Calculated properties

Task: estimate the DFT-PBEsol result for IrRhP₂S₂ in P2₁ (remark: doubtful).
Answer: hole mass (harmonic mean over directions) 0.517 m_e

Task: estimate the PBEsol+D3(BJ) result for GaAl3AsSb3 in Amm2 (at 2 GPa).
Answer: volume 25.9 Å³/atom

Task: estimate the MACE-MPA-0 (machine-learned potential) result for TiSi2-type RuAl₂ (+0.75% [010] uniaxial strain).
Answer: volume 13.9 Å³/atom

Task: estimate the DFT-PBEsol result for Cd₂GeS₄ in I-4.
Answer: bulk modulus 35 GPa